Computed values

| crystal | space group | method | remark | E<sub>mix</sub> (ref. Y<sub>2</sub>S<sub>2</sub>Se and Y<sub>2</sub>S<sub>2</sub>Te, both Immm) [meV per atom] |
|---|---|---|---|---|
| monoclinic Y<sub>4</sub>S<sub>4</sub>TeSe | C2/m | DFT-LDA | doubtful: it includes the strain energy of another functional's geometry | 11.18 |